gas-phase reaction As(OiPr)3 → AsH(OiPr)2 + Me2CO by transition-state theory on CCSD(T)//PBE0-D3(BJ) (remark: not checked against measurements) => log10 of the first-order rate coefficient at the high-pressure limit, in s⁻¹, at 200 °C -10.4, log10 of the first-order rate coefficient at the high-pressure limit, in s⁻¹, at 300 °C -6.3, log10 of the first-order rate coefficient at the high-pressure limit, in s⁻¹, at 400 °C -3.3
gas-phase reaction Ga(NEt2)3 → Ga(NHEt)(NEt2)2 + C2H4 by transition-state theory on CCSD(T)//PBE0-D3(BJ) (remark: not checked against measurements) => log10 of the first-order rate coefficient at the high-pressure limit, in s⁻¹, at 200 °C -16.6, log10 of the first-order rate coefficient at the high-pressure limit, in s⁻¹, at 300 °C -11.4, log10 of the first-order rate coefficient at the high-pressure limit, in s⁻¹, at 400 °C -7.7
gas-phase reaction AsH2(NEt2) → AsH3 + EtN=CHMe by transition-state theory on ωB97M-V//PBE0-D3(BJ) (remark: not checked against measurements) => log10 of the first-order rate coefficient at the high-pressure limit, in s⁻¹, at 200 °C -23.1, log10 of the first-order rate coefficient at the high-pressure limit, in s⁻¹, at 300 °C -16.8, log10 of the first-order rate coefficient at the high-pressure limit, in s⁻¹, at 400 °C -12.3
the gas-phase reaction ZnH(NiPr2) → Zn + HNiPr2 by transition-state theory on CCSD(T)//PBE0-D3(BJ) (remark: not checked against measurements) => log10 of the first-order rate coefficient at the high-pressure limit, in s⁻¹, at 200 °C -14.1, log10 of the first-order rate coefficient at the high-pressure limit, in s⁻¹, at 300 °C -9.3, log10 of the first-order rate coefficient at the high-pressure limit, in s⁻¹, at 400 °C -5.9
gas-phase reaction Te(OEt)2 → TeH(OEt) + MeCHO by transition-state theory on PBE0-D3(BJ) (remark: not checked against measurements) => log10 of the first-order rate coefficient at the high-pressure limit, in s⁻¹, at 200 °C -5.8, log10 of the first-order rate coefficient at the high-pressure limit, in s⁻¹, at 300 °C -2.4, log10 of the first-order rate coefficient at the high-pressure limit, in s⁻¹, at 400 °C 0.0
gas-phase reaction Sn(NEt2)2 → Sn(NHEt)(NEt2) + C2H4 by transition-state theory on CCSD(T)//PBE0-D3(BJ) (remark: not checked against measurements) => log10 of the first-order rate coefficient at the high-pressure limit, in s⁻¹, at 200 °C -14.8, log10 of the first-order rate coefficient at the high-pressure limit, in s⁻¹, at 300 °C -9.9, log10 of the first-order rate coefficient at the high-pressure limit, in s⁻¹, at 400 °C -6.4
the gas-phase reaction Ge(NMe2)2 → GeH(NMe2) + MeN=CH2 by transition-state theory on ωB97M-V//PBE0-D3(BJ) (remark: not checked against measurements) => log10 of the first-order rate coefficient at the high-pressure limit, in s⁻¹, at 200 °C -4.0, log10 of the first-order rate coefficient at the high-pressure limit, in s⁻¹, at 300 °C -0.9, log10 of the first-order rate coefficient at the high-pressure limit, in s⁻¹, at 400 °C 1.3
gas-phase reaction SiCl3(NiPr2) → SiCl3(NHiPr) + propene by transition-state theory on PBE0-D3(BJ) (remark: not checked against measurements) => log10 of the first-order rate coefficient at the high-pressure limit, in s⁻¹, at 200 °C -16.4, log10 of the first-order rate coefficient at the high-pressure limit, in s⁻¹, at 300 °C -11.1, log10 of the first-order rate coefficient at the high-pressure limit, in s⁻¹, at 400 °C -7.4
gas-phase reaction SiH3(NiPr2) → SiH3(NHiPr) + propene by transition-state theory on r2SCAN-D4//PBE0-D3(BJ) (remark: not checked against measurements) => log10 of the first-order rate coefficient at the high-pressure limit, in s⁻¹, at 200 °C -16.9, log10 of the first-order rate coefficient at the high-pressure limit, in s⁻¹, at 300 °C -11.6, log10 of the first-order rate coefficient at the high-pressure limit, in s⁻¹, at 400 °C -7.8